Task: estimate the r2SCAN result for Ba3Zr2O6 (space group I4/mmm).
Answer: degree of elongation of the equilibrium particle shape 1, equilibrium morphology flatness 1.568, largest {hkl} Wulff area fraction 37 %, weighted surface energy of the Wulff shape 0.74 J/m2, E_form (5 nm NP) -3.056 eV per atom and sphericity Ψ of the equilibrium particle shape 0.88

Task: estimate the r2SCAN result for V3Mn4Al (space group Pmmm).
Answer: degree of elongation of the equilibrium particle shape 1.05, equilibrium morphology flatness 1.01, weighted surface energy of the Wulff shape 2.102 J/m2, E_form (5 nm NP) -0.063 eV per atom and sphericity Ψ of the equilibrium particle shape 0.95